An O atom (bonded to 2 In, 1 Ga and 1 Zn; to 2 In and 2 Ga without the defect; 3.10 Å from the defect) at an O vacancy (charge 0; the missing O was bonded to 1 In and 2 Ga; nearest metals Ga at 1.6 Å, Ga at 1.8 Å, In at 2.3 Å, Zn at 2.9 Å and Zn at 3.0 Å) in InGaZnO₄ with an amorphous structure was studied in LAK on r²SCAN geometries (remark: such values missed their lab check; a learned potential made the glass), where its ¹⁷O quadrupolar coupling constant C_Q equals -3.05 MHz.
The reaction BuSH → SBu* + H* (by S-H scission, with the H going to the surface's O; BuSH = butanethiol) on 0.25 ML O(hcp)/Ru(0001) in the (2×2) phase (1.01 nm² cell) was studied in r²SCAN+rVV10, where its partial charge of the reacting Ru atom at the transition state from Bader analysis equals 0.27 e, its partial charge of the reacting O atom at the transition state from Bader analysis equals -1.05 e, its partial charge of the reacting S atom at the transition state from Bader analysis equals -0.33 e and its partial charge of the reacting H atom at the transition state from Bader analysis equals 0.46 e.
Within r²SCAN, HfO₂ in the tetragonal P42/nmc structure with Bi replacing 12.5% of the cations, charge-balanced by vacancies on 3.12% of the O sites (stress-free, one quasi-random Hf28Bi4O62 cell) (remark: the same calculation in r2SCAN+rVV10 missed its lab check; the tetragonal cell is distorted, and is tetragonal only on average) is found to have a ΔE relative to the polar Pca2_1 phase of 5.5 meV per formula unit.
Within CCSD(T)//ωB97X-D3(BJ), the gas-phase abstraction MoF5 + H → MoF4 + HF (remark: the same calculation in ωB97M-V missed its lab check on transition metals' reaction enthalpies) is found to have a molar reaction enthalpy ΔrH at T = 298 K of -180.0 kJ/mol.
Zr_Ga in gallium monophosphide (charge +1, no free-carrier scattering, 1e20 defects/cm³) was studied in r²SCAN + T-matrix and Boltzmann transport (remark: this method missed its lab check on dopants that give free carriers; the defect's scattering is probably a little low), where its thermal conductivity (lattice part, 200 K) equals 55.0 W m-1 K-1, its thermal conductivity (lattice part, 400 K) equals 30.4 W m-1 K-1 and its thermal conductivity (lattice part, 600 K) equals 21.8 W m-1 K-1.
the reaction CuI* + B* → Cu* + BI* on Cu(111) was studied in harmonic transition-state theory on rev-vdW-DF2 (remark: this method missed its lab check on barriers; the saddle is only one stage's, and another may be higher; a lower minimum lies just before the saddle; DFT didn't follow the whole path), where its base-10 logarithm of the per-site forward rate constant in s⁻¹ at 200 °C and unit coverages equals 13.0, its base-10 logarithm of the per-site forward rate constant in s⁻¹ at 300 °C and unit coverages equals 13.1 and its base-10 logarithm of the per-site forward rate constant in s⁻¹ at 400 °C and unit coverages equals 13.1.
the gas-phase dissociation W(OMe)3⁺ → W(OMe)2 + OCH3⁺ (rearranged) was studied in ωB97M-V//ωB97X-D3(BJ) (remark: not checked against measurements; a ground state's spin is unsure), where its dissociation energy at 0 K equals 5.24 eV.
An O atom (neighbours Zn at 1.95 Å (which has 4 O), Zn at 1.96 Å (4 O), Zn at 2.06 Å (4 O), Zn at 2.10 Å (4 O)) in amorphous indium-zinc oxide (1:5 In:Zn) (defect-free, quenched sample 2) was studied in r²SCAN (remark: not checked against measurements; a learned potential made the glass), where its initial-state chemical shift of the O 1s binding energy from its mean in the defect-free film equals 0.38 eV.
Within rev-vdW-DF2//r²SCAN+rVV10, the reaction Ta(NMe2)5 → Ta(NMe2)4* + NMe2* (with further changes of bonds; Ta(NMe2)5 = pentakis(dimethylamido)tantalum) on Cu₂O(100) with a bridging OH density of 5.6 nm⁻², as a model of the native oxide on Cu (1.43 nm² cell) (remark: not checked against measurements; other bonds change too) is found to have an adsorbed-product state energy with respect to the isolated reactants (with annealing of the surface) of -1.64 eV.
A C atom (in C4H12N2Sn; bonded to 3 H and N; one of 4 alike) of reacted Sn(NMe2)4 (split into C4H12Cl2N2Sn (with Cl2 from the slab, with no bond to the surface) and 2 × C2H6N (on Si)) on Cl–Si(100)(2×1) with one Si–Cl bond per dimer atom (coverage 0.85 per nm²) was studied in HSE06 ΔSCF on r²SCAN+rVV10 geometries (remark: not checked against measurements; other products may be lower), where its C 1s core-level shift relative to C bonded to 3 H and N in gas-phase Sn(NMe2)4 equals -0.03 eV.
Within transition-state theory on rev-vdW-DF2//r²SCAN+rVV10, tricarbonyl(trimethylenemethane)ruthenium adsorbed on a full inhibitor layer of pyridine (bound by pyridine → C5H4N* + H*; 3.8 per nm²), less one molecule per cell, on clean (001) surface of C54-type TiSi₂ (1.57 nm² cell) (remark: not checked against measurements; the slab has a lower form; with estimated vibrations) is found to have a lg(k_des/s⁻¹), molecular desorption, T = 150 °C of 12.1.
Within PBEsol, Fe (Im-3m) (in shear on (110) along [1-10], other stresses relaxed) (remark: functionals differ widely for this metal) is found to have a Cauchy shear stress τ under 21% shear deformation of 11.0 GPa and a Cauchy shear stress τ under 24.5% shear deformation of 10.7 GPa.
Within r²SCAN-D4//ωB97X-D3(BJ), the gas-phase reaction MoH2Cp2 + Si(OH)(OSiH3)3 → MoHCp2(OH) + SiH(OSiH3)3 (second reactant: a molecular model of a lone silanol; surface modeled: silica) (remark: not checked against measurements) is found to have a molar reaction enthalpy ΔrH at T = 298 K of 139.8 kJ/mol.
Sn-substituted HfO₂ (monoclinic, P21/c) with a Sn cation fraction of 6.25% (clamped to the polar phase's (001) plane at -2% biaxial strain, in its own lowest orientation, one quasi-random Hf30Sn2O64 cell) was studied in PBEsol (remark: not checked against measurements), where its mean static dielectric constant at fixed strain equals 17.4, its ε⊥ at constant strain (long axis ∥ film normal, twofold axis in the film plane) equals 15.0, its tr(ε∞)/3 equals 4.99, its lowest principal static dielectric constant at constant strain equals 14.5, its intermediate principal component of the static permittivity tensor (clamped) equals 18.2 and its greatest principal value of the static relative permittivity tensor at zero strain change equals 19.3.
the reaction Al(C2H5)2* + TiCpCl3* → Al(C2H5)2Cl* + TiCpCl2* on Al-terminated Al3Ti(110) was studied in rev-vdW-DF2, where its Ti-Cl bond length in the transition state (breaking bond) equals 3.11 Å, its d(Al–Cl) at the transition state for the incipient bond equals 2.96 Å, its transition-state imaginary-mode wavenumber with immobile slab atoms, sign dropped equals 72 cm-1, its net charge on the adsorbate at the saddle point (Bader partitioning) equals -1.37 e and its ΔZPE‡ (forward) equals 0.01 eV.
Within LAK + Boltzmann transport with a constant mean free path, Ti₃Rh₂In₃ (#189) (r2SCAN structure) (remark: not checked against measurements) is found to have an orbital magnetoresistance with the field perpendicular to the current (three-axis average, field × mean free path = 100 T nm) of 2.2 %, an orbital magnetoresistance with the field perpendicular to the current (three-axis average, field × mean free path = 1000 T nm) of 71 %, an orbital magnetoresistance with field parallel to current (average of three axes, B times mean free path = 100 T nm) of 0.63 % and an orbital magnetoresistance with field parallel to current (average of three axes, B times mean free path = 1000 T nm) of 10 %.